* PdZrTe4 [No. 164]: r²SCAN+rVV10 electronic DOS in a window of about ±0.2 eV centered on the Fermi energy 0.283 states/eV per atom
* NiPt2Co [No. 65]: r2SCAN meta-GGA (remark: not the ground state) magnetic moment per atom 0.00 μ_B/atom